DFT results

## gaseous Ti(NH2)(NMe2), name: amido(dimethylamido)titanium
ωB97M-V//ωB97X-D3(BJ) results
remark: not checked against measurements; a structure keeps a stray imaginary mode
vertical ionization energy: 6.07 eV
adiabatic ionization energy: 5.99 eV
adiabatic electron affinity: 0.40 eV

## wurtzite CdS in P63mc, W on Cd's site
r2SCAN+rVV10 results
remark: this charge state isn't settled
distance from the W atom to its nearest neighbour, S (charge +1): 2.35 Å
displacement of the W atom from the lattice site (charge +1): 0.10 Å

## cerium-doped ZrO2, monoclinic P21/c polymorph, 3.12% cation-site doping, stress-free, one quasi-random Zr31CeO64 cell
r2SCAN+rVV10 results
remark: not checked against measurements
energy relative to the polar Pca21 phase: -27.6 meV per formula unit

## free-standing 1T-HfS2 monolayer with Si at the S site
HSE06 results
remark: a carrier spreads over the cell; such sites, shapes and spins missed their lab check
net spin moment (charge +1): 1 μB
distance from the Si atom to its nearest neighbour, S (charge +1): 2.34 Å
height of the Si atom above the sheet's outer atomic plane (charge +1): 0.73 Å
Bader charge of the Si atom (charge +1): 0.47 e

## clean Cu(111), reaction Hf(OtBu)4 → C16H35HfO4* + H* (by C-H scission; Hf(OtBu)4 = tetrakis(tert-butoxo)hafnium) at a full inhibitor layer of acetylacetone (enol) (bound by Hacac → C5H7O2* + ½ H2; 2.7 per nm²), less one molecule per cell,, 1.48 nm² cell
optB88-vdW//r2SCAN+rVV10 results
remark: not checked against measurements; the inhibitors move aside, over an unknown barrier
transition-state energy (relative to the separated reactants): 0.30 eV
activation barrier (from the adsorbed state): 1.65 eV
shift of the transition-state energy by the inhibitor (inhibited less uninhibited surface, each at its best site): 0.15 eV
reaction energy (from the separated reactants to the adsorbed products): -0.23 eV

## bare Ru(0001), reaction HfCp(NMe2)3 → Hf(C5H5)(NMe2)2* + NMe2* (HfCp(NMe2)3 = (cyclopentadienyl)tris(dimethylamido)hafnium) at a full inhibitor layer of 2,2,6,6-tetramethyl-3,5-heptanedione (enol) (bound by Hthd → C11H19O2* + ½ H2; 1.9 per nm²), 1.57 nm² cell
rev-vdW-DF2//r2SCAN+rVV10 results
remark: not checked against measurements; from a constrained structure, not a true saddle; the inhibitors move aside, over an unknown barrier
transition-state energy (relative to the separated reactants): 4.07 eV
activation barrier (from the adsorbed state): 4.67 eV
shift of the transition-state energy by the inhibitor (inhibited less uninhibited surface, each at its best site): 5.85 eV

## RuAl(110) with 6.0 Cl per square nanometre adsorbed on its terrace, etch step *AlCl2 + *Cl → AlCl3(g) (the Al is an adatom, and takes Cl from the terrace), 1.00 nm² cell
transition-state theory on r2SCAN+rVV10 results
remark: not checked against measurements; its electronic state is in doubt; r2SCAN+rVV10's magnetism here may be an artefact; the products lie above the transition state
log10 of the rate constant of crossing the barrier in s⁻¹ (25 °C): 9.1
log10 of the rate constant of crossing the barrier in s⁻¹ (250 °C): 10.7
log10 of the rate constant of crossing the barrier in s⁻¹ (600 °C): 11.5

## CH3CH(CH2)CH3 on the Al/Sc-terminated (111) surface of Al3Sc
r2SCAN+rVV10//rev-vdW-DF2 results
remark: the same calculation in rev-vdW-DF2 missed its lab check
formation energy (against CH4(g) and H2(g)): 2.32 eV

## InGaZnO4 (space group R3m) doped with 3.1×10²¹ cm⁻³ W on 25% of the Ga sites, crystal with Ga and Zn in separate layers, periodic array of neutral dopants, at the undoped r2SCAN lattice, site symmetry m, no spin-orbit coupling
HSE06 on r2SCAN geometries results
remark: not checked against measurements; another form is close in energy, and other methods may prefer it; dopant states pin the Fermi level, so the carrier count is an estimate
shift on doping of the lowest level into which the conduction band edge splits (majority spin): -0.602 eV
spectral weight of the lowest level into which the conduction band edge splits (majority spin): 61 %
shift on doping of the second-lowest level into which the conduction band edge splits (majority spin): 1.012 eV
spectral weight of the second-lowest level into which the conduction band edge splits (majority spin): 27 %

## gaseous PO(OH), name: hydroxooxophosphorus
binary-encounter-Bethe (BEB) theory on Hartree-Fock orbitals with an ωB97M-V threshold results
remark: not checked against measurements
total electron-impact ionization cross section at 100 eV: 5.67 Å²
total electron-impact ionization cross section at 200 eV: 4.78 Å²
total electron-impact ionization cross section at 500 eV: 2.94 Å²
total electron-impact ionization cross section at 1000 eV: 1.82 Å²

## the reaction Ti(N(CH3)2)3Cp(g) + 1/2 [AlI3]2(g) + 7/2 H2(g) → TiAl(s) + CpH(g) + 3 HN(CH3)2(g) + 3 HI(g)
ωB97M-V with measured sublimation enthalpies and rev-vdW-DF2's formation energy of the solid results
remark: this method missed its lab check
reaction enthalpy at 298 K: 4.08 eV

## alpha-Al2O3, Ir(i) defect, net spin 0 μB at charge +3 and 1 μB at charge +2, in a metastable form at charge +3
HISS + one-dimensional multiphonon theory with HSE06 coupling results
remark: the same atoms are lower as another defect; the carrier changes its orbital on the way; from an extrapolated curve; other routes probably dominate; such values missed their lab check badly, and real capture can be far faster
direct multiphonon capture cross-section at 300 K (electron capture at charge +3): 9.6e-19 cm²

## slab model of the monoclinic HfO2 (011) surface (P21/c, free-standing, 8 cation layers), with 1 × (3 O replaced by 2 N) on each face per 37 Å² cell
one-shot HSE06 on r2SCAN+rVV10 orbitals and geometries results
remark: not checked against measurements; the k-mesh can miss a band edge
ionisation energy (mean of both faces): 5.80 eV
electron affinity (mean of both faces): 1.47 eV
computed band gap (counting any surface states): 4.3 eV

## bare Si(100), with buckled dimers (p(2×2)), surface Si atom (bonded to 4 Si, and to Ti of the adsorbate; 1.6 Å below the adsorbate-free surface's top heavy atom) beside reacted TiI4 (split into I3Ti (on Si) and I (on Si)), coverage 0.85 per nm²
r2SCAN on r2SCAN+rVV10 geometries results
remark: other products may be lower
Bader charge of Si (ground state): -0.17 e
Bader charge of Si (with the core hole, counting its charge): -1.48 e

## H3O⁺-promoted hydrolysis of the Ge–Cl bond of Ge(OH)3-Cl in aqueous acid, 3 further explicit waters, etchant at 1 mol/L, associative path
r2SCAN-D4/SMD//B3LYP-D4 results
remark: this method missed its lab check; probably too high, as the hydronium must stay beside the bond
Gibbs energy of the reactant complex relative to the separated reactants (25 °C): 26.0 kJ/mol
Gibbs energy of the first transition state relative to the separated reactants (Ge-O forms, 25 °C): 43.9 kJ/mol
Gibbs energy of the first intermediate relative to the separated reactants (adduct, 25 °C): 36.3 kJ/mol
Gibbs energy of the second intermediate relative to the separated reactants (adduct, 25 °C): 55.9 kJ/mol
Gibbs energy of the third transition state relative to the separated reactants (Ge-Cl breaks, 25 °C): 69.9 kJ/mol
Gibbs energy of the product complex relative to the separated reactants (25 °C): 44.7 kJ/mol

## Nb in Im-3m, H(i) defect, most stable site, H next to 4 Nb
r2SCAN results
shortest H-Nb distance: 1.93 Å
distance of H from the nearest ideal Nb site: 1.86 Å

## a-In–Ga–Zn–O with cation ratio In:Ga:Zn = 4:1:1, In atom (bonded to 6 O; 3.97 Å from the defect) at an O vacancy holding one H (charge -1; as H on metal; the missing O was bonded to 1 In and 2 Ga; nearest metals Zn at 1.7 Å, In at 1.8 Å, In at 2.3 Å, In at 2.4 Å and Ga at 3.5 Å)
r2SCAN results
remark: such values missed their lab check, which had only other elements; a learned potential made the glass; metals trap two of the electrons, and in HSE06 such forms are almost never as stable as charge +1
quadrupole coupling C_Q of ¹¹⁵In: -179 MHz
field-gradient asymmetry η: 0.88

## bilayer of WSSe (Se-W-S from the bottom) on MoSSe (Se-Mo-S from the bottom) in AbA CaC stacking, sites lettered from the bottom, anions in capitals, strained to a common lattice
r2SCAN+rVV10 results
remark: not checked against measurements
energy relative to AbA BcB stacking: -6.68 meV per unit cell
interlayer spacing between the facing atomic planes: 3.163 Å
electrostatic potential step (vacuum above minus below): -1287.2 mV
interlayer shear mode of rigid layers: 17.9 cm-1
interlayer breathing mode of rigid layers: 29.7 cm-1
electron transfer from the lower layer to the upper: -5.32 ×10¹² cm⁻²

## amorphous InGaZnO4 with 6.9 OH per nm², surface Ga atom (bonded to 3 O, and to F of the adsorbate; 1.4 Å below the adsorbate-free surface's top heavy atom) beside intact adsorbed BF3, coverage 0.86 per nm²
r2SCAN ΔSCF on r2SCAN+rVV10 geometries results
remark: its lab check passed, but had no case like this; one small patch, and a learned potential made the glass; the surface is metastable, as it has a lower form; partly dissociated, with a bond stretched by over 18%; a bond of the surface opens
core-level Ga 2p3/2 binding-energy shift (relative to the substrate's own line): 1.05 eV
initial-state part of the Ga 2p3/2 shift (relative to the substrate's own line): 0.47 eV
final-state (screening) part of the Ga 2p3/2 shift (relative to the substrate's own line): 0.58 eV

## interstitial N2 in an amorphous In–Ga–Zn oxide with atomic ratio In:Ga:Zn = 2:1:1, Fermi level at the conduction band minimum, against N2 gas
DD-PBE0 results
remark: a learned potential made the glass; not checked against measurements; without dispersion
standard deviation over sites beside voids of the formation energy (charge 0): 0.67 eV

## gaseous InMe2(iPr), name: isopropyldimethylindium
ωB97X-D3(BJ) results
zero-point energy: 4.451 eV

## isolated neutral O–W atom pair, lowest electronic state found, classical scattering by the repulsive part of the potential, by centre-of-mass energy
scalar-relativistic PBE0 results
remark: not checked against measurements
momentum-transfer cross section (at 100 eV): 2.71 Å²
momentum-transfer cross section (at 300 eV): 1.72 Å²
momentum-transfer cross section (at 1000 eV): 0.914 Å²
momentum-transfer cross section (at 3000 eV): 0.445 Å²

## gaseous IrOBr4, name: tetrabromooxoiridium
CCSD(T)//ωB97X-D3(BJ) results
remark: not checked against measurements; lacks the spin-orbit correction
vertical ionization energy: 9.72 eV

## gas-phase dissociation InCpMe → InCp + CH3
PBE0-D3(BJ)//ωB97X-D3(BJ) results
remark: not checked against measurements
bond dissociation energy at 0 K: 0.22 eV